DFT results

We ran HSE06 on Ba2PtAu (space group Amm2) and found that its electronic density of states near the Fermi level (within about 0.2 eV) is 0.475 states/eV per atom and its average band velocity magnitude at E_F is 5.496 10⁵ m/s.